Computed values

Formula & Symmetry & Method & net magnetic moment μ [μ_B/atom] \\
\hline
Al1 Bi1 Mn1 O5 & No. 55 & r²SCAN+U & 0.0 \\
Al2 Co1 Hf2 Ir2 Ni1 & No. 115 & r2SCAN meta-GGA & 0.0 \\
Ga2 Ti1 V2 & No. 127 & r2SCAN meta-GGA & 0.0 \\
Au1 Ga2 Ti3 & No. 123 & r2SCAN meta-GGA & 0.0 \\
Co1 Rh1 Sc1 Sn1 & No. 216 & r2SCAN meta-GGA & 0.0 \\
Ti5Ge & P-62m & r2SCAN meta-GGA & 0.0 \\
Mo1 Nb4 Ru3 & No. 47 & r2SCAN meta-GGA & 0.0 \\
TaMnB2 & Pnma & r2SCAN meta-GGA & 0.0 \\